Simulation summary

Q: What does DFT (r2SCAN) give for a C dangling bond (backed by three Si) with As in place of the C near the interface of SiO2 on the polar faces of 4H-SiC (0.9 Å into the 4H-SiC from interface 2, the C face, (000-1), of 4H-SiC against SiO2) (remark: one site in one model; shallow levels aren't counted)?
A: The stable charge across the gap of 4H-SiC is 0.00 e.